DFT results

| Crystal | Case | Theory | Remark | Result |
|---|---|---|---|---|
| bare Ru(0001) | reaction [C2H5S]* + Ru(tmm)(CO)3 → [C2H5S]Ru(tmm)(CO)2* + CO (Ru(tmm)(CO)3 = tricarbonyl(trimethylenemethane)ruthenium) at a full inhibitor layer of diethyl sulfide (bound by Et2S → C2H5S* + C2H5*; 2.5 per nm²), 1.57 nm² cell, gas at 10 Pa | transition-state theory on r2SCAN+rVV10 | not checked against measurements; an unconfirmed saddle; with estimated vibrations | log10 A (s⁻¹), reaction from the adsorbed state, 250 °C 12.5; base-10 logarithm of the unimolecular rate constant from the adsorbed state in s⁻¹ at 250 °C 2.7 |
| pristine Cu(111) | reaction RuO4 → RuO4* (between the inhibitors) at a full inhibitor layer of octylphosphonic acid (bound by OctPO3H2 → PC8H18O3* + ½ H2; 5.4 per nm²), less one molecule per cell,, supercell area 1.48 nm², p_gas = 10 Pa | transition-state theory on r2SCAN+rVV10 | not checked against measurements; from a constrained structure, not a true saddle; the inhibitors move aside, over an unknown barrier; the reference layer relaxed to a lower form; the top may be a constrained point on the way into the layer; with estimated vibrations | log10 A (s⁻¹), reaction from the adsorbed state, 250 °C 12.1; base-10 logarithm of the unimolecular rate constant from the adsorbed state in s⁻¹ at 250 °C 8.6 |
| O-covered TiN(111) (1 ML O in the sites the next N layer would occupy), 1/3 of the O carrying H | reaction O-H* + Ru(C6H6)(chd) → O-Ru(chd)(C6H6·H)* (Ru(C6H6)(chd) = (benzene)(1,3-cyclohexadiene)ruthenium), supercell area 0.93 nm², p_gas = 10 Pa | transition-state theory on r2SCAN+rVV10 | this method missed its lab check on sticking probabilities; with estimated vibrations | log10 A (s⁻¹), reaction from the adsorbed state, 250 °C 13.3; base-10 logarithm of the unimolecular rate constant from the adsorbed state in s⁻¹ at 250 °C -5.7 |
| amorphous HfO2 with 6.7 OH per nm² | reaction O-H* + Mo(cht)(CO)3 → O-Mo(CO)3(cht·H)* (Mo(cht)(CO)3 = tricarbonyl(cycloheptatriene)molybdenum), 1.19 nm² cell, gas at 10 Pa | transition-state theory on r2SCAN+rVV10 | this method missed its lab check on sticking probabilities; a higher saddle may lie on the way; a lower path may exist; one patch of a glass that a learned potential made; with estimated vibrations | log10 A (s⁻¹), reaction from the adsorbed state, 250 °C 11.3; base-10 logarithm of the unimolecular rate constant from the adsorbed state in s⁻¹ at 250 °C -2.6 |
| pristine W(110) | reaction [C4H9S]* + Ru(EtCp)2 → EtCp* + [C4H9S]Ru(EtCp) (Ru(EtCp)2 = bis(ethylcyclopentadienyl)ruthenium) at a full inhibitor layer of butanethiol (bound by BuSH → C4H9S* + ½ H2; 6.1 per nm²), less one molecule per cell,, supercell area 1.48 nm², p_gas = 10 Pa | transition-state theory on r2SCAN+rVV10 | not checked against measurements; from a constrained structure, not a true saddle; the reference layer relaxed to a lower form; with estimated vibrations | log10 A (s⁻¹), reaction from the adsorbed state, 250 °C 12.6; base-10 logarithm of the unimolecular rate constant from the adsorbed state in s⁻¹ at 250 °C -41.1 |
| disordered RuO2 layer on Ru(0001), with 3.8 OH per nm² (a model of ruthenium's native oxide) | reaction O-H* + Ru(tmm)(CO)3 → O-Ru(CO)3(tmm·H)* (Ru(tmm)(CO)3 = tricarbonyl(trimethylenemethane)ruthenium) at a full inhibitor layer of pyridine (bound by pyridine → pyridine*; 1.9 per nm²), less one molecule per cell,, 1.57 nm² cell, gas at 10 Pa | transition-state theory on r2SCAN+rVV10 | not checked against measurements; from a constrained structure, not a true saddle; one patch of a glass that a learned potential made; the true top may be higher; with estimated vibrations | log10 A (s⁻¹), reaction from the adsorbed state, 250 °C 13.1 |